ordered Rb0.5Na0.5LiSe (P4mm, #99), in the unit cell of RbNaLi2S2 by PBEsol+D3(BJ) -> computed energy gap 2.00 eV
Ta2Sn2S7Se (P3m1) by HSE06+D3(BJ) -> computed energy gap 0.00 eV
Pt-Ni-Ga compound PtNi2Ga (I-4m2, #119) by r2SCAN+rVV10 -> computed energy gap 0.00 eV
Sc2Pd3In2 (R-3m) by HSE12s -> computed energy gap 0.00 eV
tetradymite-type Bi2Te2Se, +3% strain applied along the [1-100] axis by GW (G0W0 from r2SCAN) -> computed energy gap 0.49 eV [experimental value: unstrained Bi2Te2Se (R-3m): band gap = 0.3 eV]
ordered SnS1.75Se0.25 (R3m, #160) by HSE06 -> computed energy gap 1.82 eV
stannite BeCu2SnSe4 (I-42m, #121) by PBEsol -> computed energy gap 0.00 eV
ordered Mg0.5Zn0.5Se0.25S0.75 (C2, #5) by DSH -> computed energy gap 4.38 eV
Sn6CSi3 (R3m, #160) by HSE06 -> computed energy gap 0.00 eV
Hf-Mn-Ir compound Hf2Mn3Ir (R-3m, #166), under biaxial strain of -2% in the (11-20) plane by HSE06 (remark: not the ground state) -> computed energy gap 0.00 eV
HRhTe2 (Pmn21, #31) by LDA -> computed energy gap 0.00 eV
Ba2PI (R3m, #160) by r2SCANh -> computed energy gap 2.21 eV
ordered AgZnInSe2.5S0.5 (P1, #1) by r2SCANh -> computed energy gap 1.01 eV
Sr-Ca-Ga compound SrCa2Ga4 (Immm, #71), under biaxial strain of +2.4% in the (001) plane by r2SCAN -> computed energy gap 0.00 eV
NaYSeTe (I212121, #24), under biaxial strain of -0.8% in the (001) plane by vdW-DF-C09 -> computed energy gap 2.33 eV
V-Rh-Zn compound VRhZn (P4/nmm, #129), under biaxial strain of -3% in the (001) plane by optB88-vdW -> computed energy gap 0.00 eV
Ti4PtCu (Cmmm) by HSE06 -> computed energy gap 0.00 eV
Fr2Se2S (Cmc21, #36) by HSE06 -> computed energy gap 1.96 eV
K2AgSbO4 (I-4, #82), under biaxial strain of +1% in the (001) plane by r2SCAN -> computed energy gap 1.25 eV
Ti-Ru-Ir compound Ti2Ru5Ir (Amm2, #38) by HSEsol -> computed energy gap 0.00 eV
AsGa3N4 (R3m, #160), in the unit cell of InGa3N4 by r2SCAN+D3(BJ)-ATM (remark: doubtful: the gap is so narrow that the bands may be crossed or inverted) -> computed energy gap 0.02 eV
Mg2SnZnO4 (magnesium tin zinc oxide) (Pmm2, #25) by r2SCAN+D3(BJ) -> computed energy gap 1.20 eV
CuNb2S5O (P1, #1), +1.5% strain applied along the [010] axis by r2SCAN-L -> computed energy gap 0.00 eV
Ga4N2PAs (R3m, #160) by HISS -> computed energy gap 0.00 eV
La6LuScO2 (lanthanum lutetium scandium oxide) (Fm-3m, #225), under biaxial strain of -0.5% in the (001) plane by HSE06 -> computed energy gap 0.00 eV
Pd-Pt-Ag compound PdPt5Ag2 (Immm, #71) by LDA -> computed energy gap 0.00 eV
HfGeTe (P4/nmm, #129) by PBEsol -> computed energy gap 0.00 eV
Pb3CdSTe3 (Amm2), on the lattice of Pb3ZnSTe3 by PBEsol0 -> computed energy gap 1.46 eV
B2AsSb (R3m), on the lattice of B2PSb by GW (G0W0 from HSE06) -> computed energy gap 1.24 eV
Mg2Pb4S5Se (Pmm2) by Hartree-Fock (remark: doubtful: the step to a band edge, which was taken from another method's bands, may not hold here) -> computed energy gap 6.44 eV
Pd-Pt-Ag-Ga compound PdPtAgGa (I4/mmm, #139), under biaxial strain of -1% in the (001) plane by HSE06 -> computed energy gap 0.00 eV
Mg-Ru-In compound Mg2Ru3In (Cmmm, #65) by PBEsol+DMFT -> computed energy gap 0.00 eV